DFT results

Within r²SCAN+rVV10, the short-circuited CoSi2/o-HfO2/CoSi2 heterostructure (polar Pca2_1 phase, Co-terminated electrodes, all layers (001)-oriented) (film thickness 8 cation planes, fluorite-structured CoSi2 strained in-plane to match the film, atomically sharp interfaces, single-domain state, P measured from cubic fluorite) (remark: the same calculation in HSE06 missed its lab check; the electrode is strained by up to 5.6%) is found to have a hole injection barrier at the electrode to which the polarization points of 1.61 eV.
a shorted capacitor of polar (Pca21) Hf0.5Zr0.5O2 (001) between Co-ended CoSi2(001) electrodes (8 cation planes thick, ordered alloy, fluorite-type CoSi2 strained to fit the film, abrupt single-domain model, polarization counted from cubic fluorite) was studied in self-consistent HSE06 on r²SCAN+rVV10 geometries (remark: the same calculation in HSE06 missed its lab check; the electrode is strained by up to 5.1%; sensitive to the k-mesh; a hybrid is unreliable in the metal), where its hole injection barrier at the electrode to which the polarization points equals 2.18 eV.
a shorted capacitor of polar (Pca21) Hf0.5Zr0.5O2 (001) between Pt(110) electrodes (8 cation planes thick, ordered alloy, fcc Pt strained to fit the film, abrupt single-domain model, polarization counted from cubic fluorite) was studied in LDA on r²SCAN+rVV10 geometries (remark: the same calculation in HSE06 missed its lab check; the electrode is strained by up to 5.7%; an electrode reconstructed), where its hole injection barrier at the electrode to which the polarization points equals 1.09 eV.